Simulation summary

Calculations on ordered Al0.25Ga0.75Sb (P-43m, #215) with HSEsol (remark: doubtful: it includes the strain energy of another functional's geometry) yield an excess enthalpy over a mechanical mixture of F-43m GaSb and F-43m AlSb of 1.893 meV atom⁻¹.
With LDA, we obtain for ordered Al0.5Ga0.5Sb (P-4m2, #115) an excess enthalpy over a mechanical mixture of F-43m GaSb and F-43m AlSb of 4.463 meV atom⁻¹.